Relaxed structures from a DFT study of OH adsorbed on Al/Rh-terminated RhAl(110) precovered with 3.0 AlCl per nm²

They can include metastable forms and reference structures, such as a clean host or a free molecule. Learned potentials proposed many of the starting structures, and made any amorphous part.

A slab (Al35Cl3HORh32), relaxed in rev-vdW-DF2 with the first 32 atoms held:
72
Lattice="10.3569 0 0 -3.4523 9.7646 0 0 0 22.5" pbc="T T F"
Rh 0.863 1.221 6
Al 3.452 1.221 6
Rh 6.042 1.221 6
Al 8.631 1.221 6
Al 0 3.662 6
Rh 2.589 3.662 6
Al 5.178 3.662 6
Rh 7.768 3.662 6
Rh -0.863 6.103 6
Al 1.726 6.103 6
Rh 4.315 6.103 6
Al 6.905 6.103 6
Al -1.726 8.544 6
Rh 0.863 8.544 6
Al 3.452 8.544 6
Rh 6.042 8.544 6
Al 0 0 8.114
Rh 2.589 0 8.114
Al 5.178 0 8.114
Rh 7.768 0 8.114
Rh -0.863 2.441 8.114
Al 1.726 2.441 8.114
Rh 4.315 2.441 8.114
Al 6.905 2.441 8.114
Al -1.726 4.882 8.114
Rh 0.863 4.882 8.114
Al 3.452 4.882 8.114
Rh 6.042 4.882 8.114
Rh -2.589 7.324 8.114
Al 0 7.324 8.114
Rh 2.589 7.324 8.114
Al 5.179 7.324 8.114
Rh 0.853 1.236 10.225
Al 3.471 1.232 10.238
Rh 6.064 1.204 10.186
Al 8.632 1.214 10.242
Rh 7.804 3.637 10.223
Al 0.007 3.656 10.246
Rh 2.574 3.672 10.19
Al 5.167 3.658 10.234
Rh -0.853 6.094 10.193
Al 1.748 6.119 10.234
Rh 4.324 6.099 10.249
Al 6.897 6.097 10.228
Al -1.718 8.541 10.237
Al 3.44 8.525 10.231
Rh 6.039 8.541 10.193
Rh 0.842 8.565 10.183
Rh 4.314 2.441 12.235
Rh 6.146 4.815 12.228
Rh 2.549 7.377 12.233
Rh 7.787 0.003 12.303
Rh 0.87 4.829 12.301
Rh -2.582 7.345 12.289
Al -3.445 9.749 12.31
Rh -0.856 9.719 12.324
Al 1.807 2.377 12.415
Al 6.853 2.424 12.366
Al -1.728 4.938 12.39
Al 0.048 7.262 12.38
Al 5.176 0.026 12.519
Rh -0.854 2.434 12.491
Al 3.433 4.893 12.523
Al 5.173 7.329 12.568
O 4.649 5.823 13.749
Al -1.725 8.508 14.246
Al 8.512 1.056 14.306
Al 0.122 3.807 14.316
H 4.84 5.667 14.697
Cl -1.794 8.502 16.349
Cl 8.396 0.909 16.398
Cl 0.246 3.979 16.405

A slab (Al35Cl3HORh32), relaxed in rev-vdW-DF2 with the first 32 atoms held:
72
Lattice="10.3569 0 0 -3.4523 9.7646 0 0 0 22.5" pbc="T T F"
Rh 0.863 1.221 6
Al 3.452 1.221 6
Rh 6.042 1.221 6
Al 8.631 1.221 6
Al 0 3.662 6
Rh 2.589 3.662 6
Al 5.178 3.662 6
Rh 7.768 3.662 6
Rh -0.863 6.103 6
Al 1.726 6.103 6
Rh 4.315 6.103 6
Al 6.905 6.103 6
Al -1.726 8.544 6
Rh 0.863 8.544 6
Al 3.452 8.544 6
Rh 6.042 8.544 6
Al 0 0 8.114
Rh 2.589 0 8.114
Al 5.178 0 8.114
Rh 7.768 0 8.114
Rh -0.863 2.441 8.114
Al 1.726 2.441 8.114
Rh 4.315 2.441 8.114
Al 6.905 2.441 8.114
Al -1.726 4.882 8.114
Rh 0.863 4.882 8.114
Al 3.452 4.882 8.114
Rh 6.042 4.882 8.114
Rh -2.589 7.324 8.114
Al 0 7.324 8.114
Rh 2.589 7.324 8.114
Al 5.179 7.324 8.114
Rh 0.877 1.212 10.207
Al 3.455 1.229 10.235
Rh 6.04 1.227 10.198
Al -0.01 3.673 10.239
Rh 2.593 3.665 10.194
Al 5.188 3.685 10.238
Rh 7.773 3.653 10.193
Rh -0.867 6.109 10.196
Al 1.733 6.108 10.232
Rh 4.318 6.116 10.208
Al 6.882 6.084 10.247
Al -1.727 8.547 10.23
Al 3.464 8.535 10.242
Rh 6.047 8.531 10.214
Rh 0.821 8.569 10.208
Al 8.602 1.208 10.259
Rh 2.544 7.306 12.217
Rh 7.671 0.014 12.287
Al 10.29 0.077 12.313
Rh 4.303 2.42 12.303
Rh -0.863 2.493 12.314
Al 1.722 2.458 12.316
Rh 0.839 4.853 12.309
Rh 6.01 4.86 12.271
Rh -2.562 7.38 12.28
Al 1.726 9.74 12.325
Al 8.552 4.939 12.389
Al 0.036 7.258 12.421
Rh 2.589 0.008 12.469
Al 6.896 2.44 12.508
Al 3.427 4.863 12.491
Al 5.271 7.246 12.64
O 4.634 8.265 13.982
Al 3.574 1.368 14.303
Al -0.008 3.685 14.257
Al -1.921 8.477 14.284
H 5.131 8.556 14.768
Cl -2.522 8.559 16.302
Cl 3.736 1.388 16.395
Cl 0.033 3.639 16.357

A slab (Al35Cl3HORh32), relaxed in rev-vdW-DF2 with the first 32 atoms held:
72
Lattice="10.3569 0 0 -3.4523 9.7646 0 0 0 22.5" pbc="T T F"
Rh 0.863 1.221 6
Al 3.452 1.221 6
Rh 6.042 1.221 6
Al 8.631 1.221 6
Al 0 3.662 6
Rh 2.589 3.662 6
Al 5.178 3.662 6
Rh 7.768 3.662 6
Rh -0.863 6.103 6
Al 1.726 6.103 6
Rh 4.315 6.103 6
Al 6.905 6.103 6
Al -1.726 8.544 6
Rh 0.863 8.544 6
Al 3.452 8.544 6
Rh 6.042 8.544 6
Al 0 0 8.114
Rh 2.589 0 8.114
Al 5.178 0 8.114
Rh 7.768 0 8.114
Rh -0.863 2.441 8.114
Al 1.726 2.441 8.114
Rh 4.315 2.441 8.114
Al 6.905 2.441 8.114
Al -1.726 4.882 8.114
Rh 0.863 4.882 8.114
Al 3.452 4.882 8.114
Rh 6.042 4.882 8.114
Rh -2.589 7.324 8.114
Al 0 7.324 8.114
Rh 2.589 7.324 8.114
Al 5.179 7.324 8.114
Rh 0.859 1.225 10.193
Al 3.446 1.225 10.237
Rh 6.025 1.229 10.191
Al -0.006 3.666 10.238
Rh 2.584 3.664 10.193
Al 5.173 3.662 10.238
Rh 7.763 3.664 10.198
Rh -0.867 6.107 10.198
Rh 4.334 6.11 10.224
Al 6.907 6.101 10.239
Al -1.729 8.549 10.238
Al 3.454 8.543 10.226
Rh 6.041 8.524 10.224
Rh 0.849 8.556 10.192
Al 8.609 1.206 10.255
Al 1.733 6.128 10.255
Rh 7.658 0.018 12.256
Al 10.289 0.068 12.344
Rh -0.835 2.489 12.308
Rh 4.326 2.479 12.315
Rh 0.827 4.84 12.308
Rh 6.01 4.829 12.311
Al 3.365 4.924 12.344
Rh -2.549 7.371 12.311
Rh 2.536 7.422 12.257
Rh -0.896 9.741 12.315
Al 5.086 0.066 12.435
Al 1.786 2.399 12.42
Al 6.965 2.408 12.405
Al 8.556 4.935 12.408
Al 0.052 7.277 12.405
Al 5.336 7.212 12.561
O 4.294 7.944 13.824
Al -0.011 3.669 14.268
Al 5.129 3.693 14.262
Al -1.771 8.58 14.262
H 4.317 7.922 14.795
Cl -0.044 3.692 16.368
Cl 5.036 3.8 16.361
Cl -1.903 8.631 16.361

A slab (Al35Cl3HORh32), relaxed in rev-vdW-DF2 with the first 32 atoms held:
72
Lattice="10.3569 0 0 -3.4523 9.7646 0 0 0 22.5" pbc="T T F"
Rh 0.863 1.221 6
Al 3.452 1.221 6
Rh 6.042 1.221 6
Al 8.631 1.221 6
Al 0 3.662 6
Rh 2.589 3.662 6
Al 5.178 3.662 6
Rh 7.768 3.662 6
Rh -0.863 6.103 6
Al 1.726 6.103 6
Rh 4.315 6.103 6
Al 6.905 6.103 6
Al -1.726 8.544 6
Rh 0.863 8.544 6
Al 3.452 8.544 6
Rh 6.042 8.544 6
Al 0 0 8.114
Rh 2.589 0 8.114
Al 5.178 0 8.114
Rh 7.768 0 8.114
Rh -0.863 2.441 8.114
Al 1.726 2.441 8.114
Rh 4.315 2.441 8.114
Al 6.905 2.441 8.114
Al -1.726 4.882 8.114
Rh 0.863 4.882 8.114
Al 3.452 4.882 8.114
Rh 6.042 4.882 8.114
Rh -2.589 7.324 8.114
Al 0 7.324 8.114
Rh 2.589 7.324 8.114
Al 5.179 7.324 8.114
Rh 0.836 1.23 10.189
Al 3.446 1.217 10.237
Al 8.63 1.218 10.24
Rh 7.76 3.649 10.198
Rh 2.571 3.681 10.196
Al 5.169 3.656 10.224
Rh -0.858 6.11 10.198
Rh 4.297 6.105 10.196
Al 6.907 6.104 10.233
Rh 0.877 8.539 10.198
Rh 6.061 8.541 10.178
Al -1.715 8.555 10.234
Al 3.446 8.55 10.243
Rh 6.051 1.222 10.251
Al -0.006 3.662 10.252
Al 1.717 6.113 10.256
Rh 4.191 2.565 12.225
Rh -0.886 9.742 12.235
Rh -0.866 2.454 12.336
Rh 0.837 4.866 12.336
Rh 6.044 4.889 12.287
Al 8.619 4.878 12.303
Al 5.174 7.319 12.289
Rh 7.757 7.31 12.315
Rh 2.565 7.387 12.343
Rh 4.349 9.719 12.283
Al 5.122 0.074 12.439
Al 1.715 2.4 12.355
Al 3.414 4.961 12.51
Al -0.018 7.316 12.54
Al 6.9 9.754 12.544
Al 6.92 2.415 12.609
O 5.54 1.562 13.754
Al 6.879 6.109 14.227
Al -0.02 3.657 14.269
Al 3.515 8.54 14.251
H 5.27 1.745 14.677
Cl 6.744 6.113 16.326
Cl 3.375 8.806 16.336
Cl -0.053 3.682 16.371

A slab (Al35Cl3Rh32), relaxed in rev-vdW-DF2 with the first 32 atoms held:
70
Lattice="10.3569 0 0 -3.4523 9.7646 0 0 0 22.5" pbc="T T F"
Rh 0.863 1.221 6
Al 3.452 1.221 6
Rh 6.042 1.221 6
Al 8.631 1.221 6
Al 0 3.662 6
Rh 2.589 3.662 6
Al 5.178 3.662 6
Rh 7.768 3.662 6
Rh -0.863 6.103 6
Al 1.726 6.103 6
Rh 4.315 6.103 6
Al 6.905 6.103 6
Al -1.726 8.544 6
Rh 0.863 8.544 6
Al 3.452 8.544 6
Rh 6.042 8.544 6
Al 0 0 8.114
Rh 2.589 0 8.114
Al 5.178 0 8.114
Rh 7.768 0 8.114
Rh -0.863 2.441 8.114
Al 1.726 2.441 8.114
Rh 4.315 2.441 8.114
Al 6.905 2.441 8.114
Al -1.726 4.882 8.114
Rh 0.863 4.882 8.114
Al 3.452 4.882 8.114
Rh 6.042 4.882 8.114
Rh -2.589 7.324 8.114
Al 0 7.324 8.114
Rh 2.589 7.324 8.114
Al 5.179 7.324 8.114
Rh 0.868 1.218 10.2
Rh 6.024 1.23 10.19
Al 8.619 1.204 10.241
Al 0 3.662 10.243
Rh 2.593 3.658 10.2
Rh 7.764 3.666 10.2
Rh -0.868 6.105 10.2
Al 1.738 6.119 10.241
Rh 4.332 6.093 10.191
Al 3.452 8.544 10.243
Rh 6.056 8.531 10.191
Rh 0.848 8.557 10.19
Al 3.457 1.218 10.251
Al 5.178 3.662 10.257
Al 6.9 6.106 10.252
Al -1.726 8.544 10.257
Rh 2.601 7.34 12.249
Rh 4.304 9.748 12.249
Rh -0.837 2.477 12.305
Rh 4.353 2.463 12.327
Rh 0.838 4.846 12.304
Rh 6.004 4.86 12.329
Rh -2.581 7.366 12.329
Rh -0.871 9.722 12.327
Al 10.298 0.05 12.402
Al 1.8 2.389 12.411
Al 6.972 2.402 12.402
Al 3.386 4.922 12.402
Al 8.557 4.935 12.413
Al 0.06 7.273 12.401
Al 5.167 0.008 12.494
Al 5.19 7.316 12.495
Al 0.003 3.659 14.26
Al 5.177 3.66 14.281
Al -1.725 8.546 14.281
Cl 5.173 3.645 16.377
Cl 0.006 3.657 16.355
Cl -1.71 8.553 16.377
